Computed values

When AgAl (P2<sub>1</sub>3, no. 198) is calculated with MS2, the mean density of states in a window of roughly ±0.2 eV centred on E<sub>F</sub> is 0.213 states/eV per atom. When B2 plutonium monoselenide is calculated with vdW-DF-cx+SOC, the net magnetization is 2.75 μ_B/atom.